Simulation summary

Formula, Space group, Case, Theory, Remark, Result
N on O's site with added H near the interface of amorphous Al2O3 on amorphous InGaZnO4, -, 2.7 Å into the amorphous Al2O3 from interface 1, HSE06, one site in one model; includes a wider rearrangement of the stack; the passivant doesn't stay bonded at the defect; not checked against measurements, binding energy (positive if bound) relative to a free H atom (charge +3 before and after) 3.70 eV; binding energy (positive if bound) relative to a free H atom (charge +2 before and after) 3.14 eV
Pca2_1 HfO2 (100) slab in vacuum (4 cation layers), -, "bulk P along [001], H2O surface density of 2 per 25 Å² on each of the two faces", HSE06 on r²SCAN+rVV10 geometries, not checked against measurements; sensitive to the arrangement of H; the k-mesh can miss a band edge, electron affinity (mean of both faces) 0.82 eV
amorphous ternary oxide containing gallium and zinc in a mole ratio of 1 to 2, -, "Zn atom (bonded to 4 O; 3.89 Å from the defect) at an O vacancy (charge +2; the missing O was bonded to 1 Ga and 2 Zn; nearest metals Zn at 2.3 Å, Zn at 2.6 Å, Ga at 2.9 Å, Zn at 3.1 Å and Zn at 3.1 Å)", r2SCAN, such values missed their lab check; a learned potential made the glass, quadrupole coupling C_Q of ⁶⁷Zn -24.1 MHz; field-gradient asymmetry η 0.41
(101)-oriented alpha-cristobalite SiO2 with a silanol number of 4.9 OH/nm2 (all single silanols), -, "reaction O-NbF4* + H2O → O-NbF3(OH)* + HF (co-reactant's ligand exchange; following O-H* + NbF5 → O-NbF4* + HF; the grafted Nb is bonded to one O and one OH of the surface), in-plane supercell area of 1.63 nm²", HSE06-D3(BJ)//r²SCAN+rVV10, -, "lowest unoccupied level of the slab (after the step, with any gaseous product gone, relative to vacuum) -3.66 eV"
hexagonal lanthanum sesquioxide, -, "La-site Hf next to La-site Zr, charge +1, spin 1/2, about Cs symmetry, nucleus: Hf with 6 O at 2.12 to 2.14 Å, part of the defect, 4.0 Å from the atom with the most spin", DD-PBE0 on HSE06 geometries, this charge is never the stable one; the isotropic part lacks core polarization, isotropic ¹⁷⁷Hf hyperfine coupling a 17.9 MHz; axial ¹⁷⁷Hf hyperfine coupling b (A∥ = a + 2b) 0.58 MHz
hydrogenated amorphous silicon (a-Si:H) containing 10% hydrogen (H12Si108 supercell), -, "reaction Si-Si + CH3OH → Si-OCH3 + H-Si of one molecule with one Si-Si bond, at one representative 2.38 Å bond, attacked Si coordinated to 4 Si, leaving Si coordinated to 4 Si at 96°, 110° and 131° to that bond", r²SCAN+rVV10, "barely checked against measurements; a learned potential made the glass; other bonds change too; some cells of the glass have a lower form; probably about 0.2 eV too low, to judge by coupled cluster on molecules; the highest of 2 saddles", transition-state energy (relative to the free gas and the empty glass) 2.84 eV
Cu_3 cluster on the clean InP(110) surface, -, "most favorable adsorption geometry found, cluster unreacted with the surface", PBEsol, the same calculation in r2SCAN+rVV10 missed its lab check; an atom lies within the surface; may include a change of the surface itself; includes the cost of raising sunken adatoms to the surface; includes a change of depth between the clusters; the intact adatom is only metastable; rests on an intact structure that is metastable against reacting with the surface; the flat form isn't level, energy to detach one atom as an isolated adatom 0.33 eV
"CrF3(01-12), fivefold site", -, "reaction Cr(acac)2* + F* → Cr vacancy + CrF(acac)2(g) at a top Cr atom (originally bonded to 5 F), surface area of 1.27 nm² per cell", r²SCAN+rVV10, not checked against measurements; a state may be metastable; crowded by its periodic images; includes a rearrangement of the surface, desorption energy of the etch product 6.68 eV
GaN (gallium mononitride), -, "Ga-site Be next to a Ga monovacancy, M_tot = 1 μ_B at q = +1, M_tot = 0 μ_B at q = 0, metastable state at q = 0", HISS + one-dimensional multiphonon theory with HSE06 coupling, "the same atoms are lower as another defect; from an extrapolated curve; such values missed their lab check badly, and real capture can be far faster", direct multiphonon capture cross-section at 300 K (hole capture at charge 0) 1.1e-20 cm²
structurally distorted (100)-oriented cubic TaN with a bare surface, -, "surface N atom (bonded to 4 Ta, and to Si of the adsorbate; 0.6 Å below the adsorbate-free surface's top heavy atom) beside reacted SiCl2 (split into ClSi (on N and Ta) and Cl (on Ta)), adsorbed at an areal density of 0.65/nm²", RPBE ΔSCF on r²SCAN+rVV10 geometries, "its lab check passed, but had no case like this; the thin slab distorts; the surface is metastable, as it has a lower form; includes a rearrangement of the slab; the slab is probably too thin, so it may be 0.4 eV off; other products may be lower", "core-level N 1s binding energy (from the Fermi level, calibrated to one measured line) 396.97 eV; core-level N 1s binding-energy shift (relative to the substrate's own line) -1.48 eV"
clean (111)-oriented Cu2O surface, -, "C atom (in C6H16NSi; bonded to 3 H and C; one of 4 alike) of reacted SiH3(NiPr2) (split into C6H16NSi (on Cu and O) and H (on Cu)), adsorbed at an areal density of 0.81/nm²", r²SCAN+rVV10, "another termination may be more stable; the surface is metastable, as it has a lower form; includes a rearrangement of the slab; other products may be lower", bond length C-H 1.09 Å; bond length C-C 1.52 Å; height above the adsorbate-free surface's top heavy atom 2.0 Å
4H-SiC, P63mc, "As on Si's site next to Ti on Si's site, 4H polytype, charge 0, spin 1/2, on the hexagonal site of Si and the quasi-cubic site of Si, about Cs symmetry, nucleus: C with 2 Si at 1.86 Å, 1 As at 1.89 Å and 1 Ti at 2.13 Å, 2.13 Å from the atom with the most spin", r²SCAN on HSE06 geometries, -, net spin on the atom (in its Voronoi cell) 0.024 electrons
ZrSiO4 (zirconium(IV) silicate), "I41/amd, tetragonal", "Si-site P next to the H interstitial, charge 0, Cs symmetry, local vibrational mode: the 4th highest of 5, in a phonon gap", r2SCAN, "its lab check passed, but had no case like this", harmonic wavenumber 821 cm-1; harmonic wavenumber (D in place of the defect's H) 775 cm-1
the aqueous cleavage of the Si-H bond of SiH(GeH3)2-H (a cluster model of SiGe) by NH2O⁻, -, "3 further explicit waters, etchant at 1 mol/L, associative path", ωB97M-V/C-PCM//B3LYP-D4, this method missed its lab check; the change with temperature is unreliable, "log10 of the Eyring rate per bond in s⁻¹ (80 °C, 1 mol/L of etchant) 1.4"
amorphous In-Ga-Zn oxide (In:Ga:Zn = 2:1:1), -, "In atom (bonded to 6 O; 3.15 Å from the defect) at interstitial H (charge -1; as H on metal; nearest metals In at 1.8 Å, In at 1.9 Å, Zn at 2.7 Å, Zn at 3.0 Å and In at 3.2 Å)", HSE06 on r²SCAN geometries, "such values missed their lab check, which had only other elements; a learned potential made the glass; usually not the lowest form at this charge", quadrupole coupling C_Q of ¹¹⁵In -175 MHz
SiCl4(ads) → SiCl3(ads) + Cl(ads) on Me-amd-precovered (1.9 nm⁻²) Ni/Si-terminated NiSi(111), -, "1.54 nm² cell, Me-amd: N,N'-dimethylacetamidinate", optB88-vdW//rev-vdW-DF2, the same calculation in rev-vdW-DF2 missed its lab check on clean surfaces' barriers; the search may have missed a lower arrangement of the layer; the saddle is mainly another motion than the bond's breaking; the clean surface's cell may differ in width, "energy of the transition state less that on the clean surface, both relative to the gas -0.16 eV"